First-principles data

DFT-r2SCAN run on 4H-SiC (space group P63mc), C on Si's site next to vanadium (V, which isn't a vacancy) on Si's site, 4H polytype, charge 0, C1 symmetry finished: ⟨d(C–C)⟩ over 4 C neighbors of the defect C (96-site cell, single k-point) = 1.667 Å, net μ_spin = 1 μ_B